First-principles data

HSE06 run on wurtzite GaN (#186), F incorporated on the N sublattice complexed with F at an interstitial site (F_{N}–F_{i}), energetically preferred configuration in each charge state (remark: not checked against measurements) finished: relaxation volume (charge state +1, electron reservoir at the VBM) = 13.2 Å^3, relaxation volume in charge state +1 with the Fermi level at the conduction band minimum = 19.3 Å^3, ∂E^f/∂ε_biax, (001) plane, tensile ε > 0, q = +1, EF = VBM = -297 meV/%, strain sensitivity of the defect formation energy under [100] uniaxial tensile stress, signed minimum over orientations (q = +1, Fermi level at VBM) = -136 meV/%, maximum strain derivative of the defect formation energy over orientations, uniaxial tension along [100], charge state +1, Fermi level at the VBM = -79 meV/%
r²SCAN run on WN (Pm-3m), F trapped at a vacancy of W, F next to 3 W, host N displaced off the lattice sites (remark: rough, from a coarse k-mesh) finished: Ω_rel = 2.3 Å^3
r²SCAN run on TiSi2 (Fddd), Ru on Ti's site, with a the shortest axis and c the longest finished: relaxation volume V_rel calculated with a supercell of 192 lattice sites = -5.9 Å^3, separation between the defect atom and its nearest Si neighbour = 2.53 Å, Bader net charge of the ruthenium atom forming the defect = -0.68 e
DD-r²SCAN run on α-Al2O3 (#167), Mg incorporated on the Al sublattice (Mg_{Al}), energetically preferred configuration in each charge state (remark: not checked against measurements) finished: relaxation volume (charge state -1, electron reservoir at the VBM) = 4.5 Å^3, relaxation volume in charge state -1 with the Fermi level at the conduction band minimum = -3.6 Å^3, ∂E^f/∂ε_biax, (001) plane, tensile ε > 0, q = -1, EF = VBM = -215 meV/%, formation energy change per unit tensile strain under [100] uniaxial stress, q = -1, EF at the valence band maximum = -76 meV/%
HSE06 run on diamond cubic Si (Fd-3m), B on Si's site next to interstitial H, in its lowest form at each charge finished: relaxation volume in charge state 0 = -7.0 Å^3, biaxial strain coefficient of the formation energy, (001) plane, tensile strain positive, charge state q = 0 = 54 meV/%, dE_f/dε for uniaxial stress ∥ [110] (ε > 0 in tension, q = 0, min. over orientations) = 4 meV/%, strain sensitivity of the defect formation energy under [110] uniaxial tensile stress, signed maximum over orientations (q = 0) = 46 meV/%
r²SCAN run on monoclinic ZrO2 (P21/c), Ge on Zr's site next to interstitial O, in its lowest form at each charge (remark: not checked against measurements) finished: relaxation volume (charge state +1, electron reservoir at the VBM) = 0.3 Å^3, relaxation volume in charge state +1 with the Fermi level at the conduction band minimum = 0.4 Å^3
r²SCAN run on RhSi (Pnma), interstitial H, another low site, H next to 2 Rh and 2 Si, 1.55 Å from the nearest ideal Rh site (remark: rough, from a coarse k-mesh) finished: Ω_rel = 3.4 Å^3
HSE06 run on wurtzite AlN (#186), C incorporated on the N sublattice complexed with Si incorporated on the Al sublattice (C_{N}–Si_{Al}), energetically preferred configuration in each charge state (remark: not checked against measurements) finished: relaxation volume in charge state 0 = 0.1 Å^3, biaxial strain coefficient of the formation energy, (001) plane, tensile strain positive, charge state q = 0 = 0 meV/%, dE_f/dε for uniaxial stress ∥ [100] (ε > 0 in tension, q = 0, min. over orientations) = -3 meV/%, strain sensitivity of the defect formation energy under [100] uniaxial tensile stress, signed maximum over orientations (q = 0) = 6 meV/%
HSE06 run on 4H-SiC, Ga incorporated on the Si sublattice (Ga_{Si}), energetically preferred configuration in each charge state (remark: not checked against measurements) finished: relaxation volume (charge state -1, electron reservoir at the VBM) = 4.6 Å^3, relaxation volume in charge state -1 with the Fermi level at the conduction band minimum = 4.2 Å^3, ∂E^f/∂ε_biax, (001) plane, tensile ε > 0, q = -1, EF = VBM = -88 meV/%, formation energy change per unit tensile strain under [100] uniaxial stress, q = -1, EF at the valence band maximum = -35 meV/%
r²SCAN run on InGaZnO4 (P2/m), N on O's site next to a vacancy of O, with its cations ordered, in its lowest form at each charge (remark: the pair may not be bound; not checked against measurements) finished: relaxation volume (charge state +2, electron reservoir at the VBM) = 6.4 Å^3, relaxation volume in charge state +2 with the Fermi level at the conduction band minimum = 12.7 Å^3
RPBE run on hcp Ru (P63/mmc), Co on Ru's site (remark: the same calculation in PBEsol missed its lab check) finished: Ω_rel = -2.8 Å^3, slope of the defect formation energy versus biaxial strain in the (001) plane (tensile positive) = 74 meV/%, dE_f/dε (uniaxial stress ∥ [100], tensile ε > 0) = 28 meV/%
HSE06 run on hexagonal La2O3, Hf incorporated on the La sublattice complexed with a vacant La site (Hf_{La}–Vac_{La}), at the lowest point of the migration energy curve (remark: a rival form or path lies close; not checked against measurements) finished: relaxation volume (charge state -2, electron reservoir at the VBM) = 0.3 Å^3, relaxation volume in charge state -2 with the Fermi level at the conduction band minimum = -1.4 Å^3
DD-r²SCAN run on m-HfO2, Mo incorporated on the Hf sublattice (Mo_{Hf}), energetically preferred configuration in each charge state (remark: not checked against measurements) finished: relaxation volume in charge state 0 = -2.7 Å^3
r²SCAN run on AuAl2 (Fm-3m), C trapped at a vacancy of Au, C next to 6 Al (remark: rough, from a coarse k-mesh) finished: Ω_rel = -17.0 Å^3
r²SCAN run on Si3 W5 (#140), Si on the W site (Si_{W}), Wyckoff position 16k, occupied by W finished: relaxation volume V_rel calculated with a supercell of 192 lattice sites = 0.3 Å^3, separation between the defect atom and its nearest Si neighbour = 2.40 Å, displacement of the Si defect atom from its site center = 0.42 Å, Bader net charge of the silicon atom forming the defect = -0.07 e
r²SCAN run on Mo1 N1 (#62), H bound to the Mo vacancy, hydrogen with 1 N in its first coordination shell (remark: rough, from a coarse k-mesh) finished: Ω_rel = -2.6 Å^3